ScPd<sub>3</sub>/GaN(000-1); r2SCAN with HSE06 band edges (remark: this method failed its lab check); Schottky barrier Φ<sub>n</sub> -0.29 eV; Schottky barrier Φ<sub>p</sub> 3.44 eV
a-Al<sub>0.7</sub>Mg<sub>0.3</sub>O<sub>0.98</sub>N<sub>0.25</sub>/GaN heterojunction; r2SCAN with hybrid band edges (remark: a learned potential made the glass); VBO (GaN − Al<sub>0.7</sub>Mg<sub>0.3</sub>O<sub>0.98</sub>N<sub>0.25</sub>) 0.807 eV
HfSe<sub>3</sub>(101) (P2<sub>1</sub>/m) grown on ZnAs(010) (Pbca); r2SCAN+rVV10; interface separation energy 0.61 J/m²; shortest nearest-neighbour distance across the interface 2.43 Å; interfacial dipole energy 0.77 eV
GaAs(110) (F-43m) grown on ZnSnAs<sub>2</sub>(110) (I-42d); hybrid DFT (HSE06) (remark: not checked against measurements); VBO (GaAs − ZnSnAs<sub>2</sub>) -0.12 eV; CBO (GaAs − ZnSnAs<sub>2</sub>) 0.55 eV
MgF<sub>2</sub>(110) (P4<sub>2</sub>/mnm) covered by W(100) (Pm-3n); r2SCAN+rVV10 with HSE06 band edges (remark: this method failed a lab check: a barrier's change between two metals on one substrate); Schottky barrier Φ<sub>n</sub> 2.48 eV; Schottky barrier Φ<sub>p</sub> 7.16 eV
Pd(111) deposited on polar orthorhombic hafnia-type HfO<sub>2</sub>(210); r2SCAN+rVV10; interfacial separation 1.91 Å
P213 ZrOS(100) on C2/c Ba2ZnO3(001); r2SCAN+rVV10; interface separation energy 2.07 J/m²; shortest nearest-neighbour distance across the interface 1.94 Å; interfacial dipole energy 1.45 eV
Hf on 3C-SiC(110); r2SCAN with HSE06 band edges (remark: this method failed its lab check); Schottky barrier Φ<sub>n</sub> 0.33 eV; Schottky barrier Φ<sub>p</sub> 1.89 eV [lab value: Hf on SiC (6H): Schottky barrier for electrons 0.97 eV ((0001) face, n-type, Si-face, as-deposited contact)]